DFT results

crystal, case, theory, remark, result
Cl/Si(100)-(2×1) at one Cl per dimer atom, "bis(cyclopentadienyl)ruthenium adsorbed, at a gas pressure of 10 Pa, in a 1.18 nm² simulation cell", transition-state theory on r2SCAN+rVV10, not checked against measurements, "log10 θ_mol,eq (fractional, non-reactive) at 250 °C -7.8"
"Si0.5Ge0.5(100), with OH on each dimer's Si and H on its Ge, on alternate sides of the row", "tricarbonyl(trimethylenemethane)ruthenium adsorbed on a full inhibitor layer of (dimethylamino)trimethylsilane (bound by SiMe3(NMe2) + H* → SiC3H9* + C2H7N; 3.3 per nm²), 1.22 nm² cell, gas at 10 Pa", transition-state theory on rev-vdW-DF2//r2SCAN+rVV10, not checked against measurements; one random arrangement of the alloy; with estimated vibrations, "log10 θ_mol,eq (fractional, non-reactive) at 250 °C -10.5"
pristine Mo(110), "AlCl3 adsorbed on a full inhibitor layer of butanethiol (bound by BuSH → C4H9S* + ½ H2; 5.9 per nm²), less one molecule per cell,, at a gas pressure of 10 Pa, in a 1.54 nm² simulation cell", transition-state theory on r2SCAN+rVV10, not checked against measurements; it binds more strongly between the inhibitors; with estimated vibrations, "log10 θ_mol,eq (fractional, non-reactive) at 250 °C -8.7"
clean (100)-oriented TiN surface, "bis(N,N'-diisopropylacetamidinato)manganese adsorbed on a full inhibitor layer of aniline (bound by aniline → C6H6N* + ½ H2; 4.5 per nm²), at a gas pressure of 10 Pa, in a 1.78 nm² simulation cell", transition-state theory on optB88-vdW//r2SCAN+rVV10, not checked against measurements; with estimated vibrations, "log10 θ_mol,eq (fractional, non-reactive) at 250 °C -8.2"
F-terminated amorphous SiO2 (4.1 F nm⁻²), "tetrakis(ethylmethylamido)hafnium adsorbed, at a gas pressure of 10 Pa, in a 1.45 nm² simulation cell", transition-state theory on r2SCAN+rVV10, not checked against measurements; one patch of a glass that a learned potential made; the slab has a lower form, "log10 θ_mol,eq (fractional, non-reactive) at 250 °C -7.2"
amorphous Al2O3 with 7.2 OH per nm², "MoCl5 adsorbed on a full inhibitor layer of (dimethylamino)dimethyl(3,3,3-trifluoropropyl)silane (bound by SiMe2(C2H4CF3)(NMe2) + H* → SiC5H10F3* + C2H7N; 1.8 per nm²), 1.11 nm² cell, gas at 10 Pa", transition-state theory on optB88-vdW//r2SCAN+rVV10, not checked against measurements; one patch of a glass that a learned potential made; the slab has a lower form; with estimated vibrations, "log10 θ_mol,eq (fractional, non-reactive) at 400 °C -9.1"
"(0001) surface of wurtzite CoO bearing 5.7 bridging OH groups per square nanometre, representing cobalt native oxide", "tetrakis(dimethylamido)hafnium adsorbed on a full inhibitor layer of 3-hexyne (bound by hexyne + H* → C6H11*; 2.8 per nm²), at a gas pressure of 10 Pa, in a 1.40 nm² simulation cell", transition-state theory on optB88-vdW//r2SCAN+rVV10, not checked against measurements; this method nearly closes the oxide's gap; with estimated vibrations, "log10 θ_mol,eq (fractional, non-reactive) at 250 °C -8.3"
"hydroxylated monoclinic ZrO2(-111), with 4.5 bridging OH per nm²", "tetrakis(dimethylamido)zirconium adsorbed on a full inhibitor layer of aniline (bound by aniline + OH* → C6H6N* + H2O; 2.3 per nm²), less one molecule per cell,, 1.33 nm² cell, gas at 10 Pa", transition-state theory on rev-vdW-DF2//r2SCAN+rVV10, not checked against measurements; with estimated vibrations, "log10 θ_mol,eq (fractional, non-reactive) at 250 °C -6.7"
pristine W(110), "HfCl4 adsorbed on a full inhibitor layer of phenol (bound by phenol → C6H5O* + ½ H2; 2.7 per nm²), less one molecule per cell,, at a gas pressure of 10 Pa, in a 1.48 nm² simulation cell", transition-state theory on rev-vdW-DF2//r2SCAN+rVV10, not checked against measurements; with estimated vibrations, "log10 θ_mol,eq (fractional, non-reactive) at 250 °C 0.0"
"Cu2O(100) with 5.6 bridging OH per nm² (a model of copper's native oxide), carrying the product of O-H* + Ru(dmpd)2 → O-Ru(dmpd)* + Hdmpd", "H2 adsorbed, at a gas pressure of 10 Pa, in a 1.43 nm² simulation cell", transition-state theory on rev-vdW-DF2//r2SCAN+rVV10, not checked against measurements; a bond of the adsorbed molecule is much longer than in the gas; the precursor's own reaction is doubtful; the reference surface relaxed to a lower form, "log10 θ_mol,eq (fractional, non-reactive) at 250 °C -10.3"
"β-Si3N4(0001) with 6.0 OH and 6.0 NH per nm², carrying the product of O-H* + RuCpEt(CO)2 → O-Ru(C5H5)(CO)2* + C2H6", "H2 adsorbed, at a gas pressure of 10 Pa, in a 1.50 nm² simulation cell", transition-state theory on HSE06-D3(BJ)//r2SCAN+rVV10, not checked against measurements; the slab has a lower form, "log10 θ_mol,eq (fractional, non-reactive) at 250 °C -7.6"
"hydroxylated wurtzite ZnO(0001), with 5.6 bridging OH per nm²", "tetrakis(dimethylamido)hafnium adsorbed on a full inhibitor layer of aniline (bound by aniline + OH* → C6H6N* + H2O; 4.9 per nm²), 1.44 nm² cell, gas at 10 Pa", transition-state theory on optB88-vdW//r2SCAN+rVV10, not checked against measurements; the polar slab has an unscreened field; with estimated vibrations, "log10 θ_mol,eq (fractional, non-reactive) at 250 °C -7.7"